Computed values

substitutionally Si-doped MgZnO₂ (Pmc21, 6.25% of Zn sites, 1.3×10²¹ cm⁻³), ordered alloy, periodically repeated neutral dopants, lattice constants fixed at the undoped r2SCAN values, no SOC / LAK on r²SCAN geometries (remark: not checked against measurements) / E_F − E_C: 1.528 eV